First-principles data

DFT (r2SCAN) gives SnCO3 (space group Pnma) an E_hull of 194 meV/atom, a cohesion energy of 5.22 eV per atom, a theoretical density of 4.20 g cm⁻³ and a formation energy with SOC of -1.330 eV per atom.
DFT (r2SCAN) gives AsIO5 (space group Cc) a m_e* at 2° from [10−1] of 0.40 m_e, an effective mass of electrons along the crystallographic b axis of 0.94 m_e and a m_e* at 4° from [101] of 2.5 m_e.
r2SCAN+rVV10 shifted to the HSE06 gap predicts that C4H3KN2O2S (space group P2/c) has a n (E ∥ b, λ = 589 nm) of 1.71, a refractive index at 589 nm in a direction 36° from the a axis of 1.96 and a refractive index (589 nm, 29° from c) of 2.06.
r2SCAN+rVV10 gives Cs3TlAu6S5 (space group P31m) an energy spacing of the two uppermost valence bands of 0.13 eV.
DFT (r2SCAN) gives VCrGaC (space group P-3m1) an average volume per atom of 11.7 Å³ per atom.
DFT (r2SCAN) predicts that SrLaIr2Ga2 (space group P-3m1) has a wavelength at the reflectance minimum of 430 nm and a reflectance at the dip minimum of 50 %.
r2SCAN+rVV10 gives CaThBr6 (space group C2/m) an effective mass of electrons along the crystallographic b axis of 16 m_e, a m_e* at 10° from [101] of 21 m_e and a m_e* at 10° from [10−1] of 48 m_e.
DFT (r2SCAN) gives Ca2Au3In4 (space group Pnma) a spectral width of the indefinite-permittivity range of 0.00 eV and a mean imaginary part of the interband dielectric function from 800 to 2500 nm of 46.
DFT (r2SCAN) gives CuPuZrS4 (space group Imma) a partial DOS of Cu 3d states at E_F per eV and Cu atom of 0.009, a partial DOS of Pu 6d states at E_F per eV and Pu atom of 0.027, a partial DOS of Pu 5f states at E_F per eV and Pu atom of 1.22, a partial DOS of Zr 4d states at E_F per eV and Zr atom of 0.095 and a partial DOS of S 3p states at E_F per eV and S atom of 0.017.
DFT (r2SCAN) predicts that Zr4PdPt3 (space group Pm) has a n(Zr 4d) per atom summed over filled states of 2.9, a band center ε_4d − E_F of occupied Zr states of -2.64 eV, a n(Pd 4d) per atom summed over filled states of 9.2, a band center ε_4d − E_F of occupied Pd states of -3.91 eV, a n(Pt 5d) per atom summed over filled states of 8.8 and a band center ε_5d − E_F of occupied Pt states of -4.15 eV.
r2SCAN+rVV10 predicts that C12H12FNO3 (space group P-1) has an n-type DOS effective mass of 4.7 m_e, a N_c at 300 K of 2.6e+20 cm^-3, a ΔE to next CB of 0.29 eV, a hole mass of 3.0 m_e, a hole density-of-states effective mass of 7.8 m_e and a N_V (300 K) of 5.5e+20 cm^-3.
DFT (r2SCAN) predicts that Th2O(PO4)2 (space group Cmce) has a m_e* along a of 2.3 m_e, an effective mass of electrons along the crystallographic c axis of 4.3 m_e and an effective mass of electrons along the crystallographic b axis of 19 m_e.
DFT (r2SCAN) predicts that Pb2ScUS6 (space group P21/c) has an average electron effective mass of 2.00 m_e.
DFT (r2SCAN) gives MgWNi6 (space group P4/mmm) an avg. Bader charge (Mg) of 1.59 e, an avg. Bader charge (W) of 0.86 e and an avg. Bader charge (Ni) of -0.41 e.
DFT (r2SCAN) predicts that CsRb2Np3O12 (space group R-3m) has an effective hole mass parallel to the ab plane of 4.1 m_e and a hole mass parallel to the c-axis of 10 m_e.
DFT (r2SCAN) gives KInP2S7 (space group C2) an energy spacing of the two uppermost valence bands of 0.20 eV.
hybrid DFT (HSE06) predicts that Li2LaAlO4 (space group I-42m) has a theoretical min. direct gap of 6.69 eV and a theoretical energy gap including spin-orbit interaction of 6.56 eV.
r2SCAN+rVV10 predicts that Sr2Sb2S5 (space group Ima2) has a main component V_zz of the EFG tensor at Sr of -4.79 ×10²¹ V/m², a η of the EFG at Sr of 0.50, a magnitude of e²qQ/h at the Sr site of 35.3 MHz and a highest nuclear quadrupole resonance frequency of strontium of 5.77 MHz.
r2SCAN+U gives AcFe3(BO3)4 (space group R32) an in-plane (ab) electron effective mass of 50 m_e.
r2SCAN+rVV10 predicts that C14H8N2O4 (space group Pc) has an elastic modulus c11 of 20.7 GPa, an elastic modulus c12 of 6.4 GPa, an elastic modulus c13 of 15.8 GPa, an elastic modulus c22 of 18.7 GPa, an elastic modulus c23 of 6.5 GPa and an elastic modulus c33 of 28.5 GPa.
DFT (r2SCAN) predicts that Ca2LaSi6 (space group P6/mmm) has a CIELAB lightness L* of 81, a redness (a*) of 6, a colour coordinate b* of 17 and a CIE 1976 a,b chroma of 18.
DFT (r2SCAN) predicts that SrNi2IrGa4 (space group R-3m) has a 400–700 nm absorption cross section per volume of a sphere in water in the small-particle limit of 21 μm²/μm³ and a 700–1350 nm absorption cross section per volume of a sphere in water in the small-particle limit of 5.3 μm²/μm³.
r2SCAN+rVV10 gives CaMgTe2 (space group R-3m) an effective hole mass parallel to the ab plane of 1.0 m_e and a hole mass parallel to the c-axis of 0.31 m_e.
DFT (r2SCAN) gives Sc6Ge2SiS3 (space group C2/m) an avg. Bader charge (Sc) of 1.63 e, an avg. Bader charge (Ge) of -1.77 e, an avg. Bader charge (Si) of -1.80 e and an avg. Bader charge (S) of -1.48 e.